Computed values

monoclinic Al₃Ag₇Sr₂ (P2/m, No. 10) by r²SCAN → maximum ρλ over the transport axes 19.0 ×10⁻¹⁶ Ω m²
trigonal Pt₂CeBaAs₂ (P-3m1, No. 164) by r²SCAN → maximum ρλ over the transport axes 296 ×10⁻¹⁶ Ω m², spin polarization P of the electric current -32 %
tetragonal Rh₂Co₂YB₄ (P4₂mc, No. 105) by r²SCAN → maximum ρλ over the transport axes 88.2 ×10⁻¹⁶ Ω m²
rhombohedral Pt₇CaSr₂B₂ (R-3m, No. 166) by r²SCAN → maximum ρλ over the transport axes 48.4 ×10⁻¹⁶ Ω m²
Y2MgInN (P4/mmm) by r²SCAN → maximum ρλ over the transport axes 209 ×10⁻¹⁶ Ω m²
tetragonal Ni₂LaSb₂ (P4/nmm, No. 129) by r²SCAN → maximum ρλ over the transport axes 31.8 ×10⁻¹⁶ Ω m²
GdCoC2 (Amm2) by r²SCAN → maximum ρλ over the transport axes 37.5 ×10⁻¹⁶ Ω m², spin polarization P of the electric current 55 %
tetragonal IrNi₃Hf₂Si₄ (P-4m2, No. 115) by r²SCAN → maximum ρλ over the transport axes 23.0 ×10⁻¹⁶ Ω m²